Simulation summary

CHNC adsorbed on Co/Si-terminated CoSi2(110) was studied in rev-vdW-DF2, where its shortest bond from adsorbate C to surface Co equals 1.82 Å, its shortest bond from adsorbate C to surface Si equals 1.90 Å, its longest C-N bond length within the adsorbate equals 1.38 Å and its C-H bond length within the adsorbate equals 1.10 Å.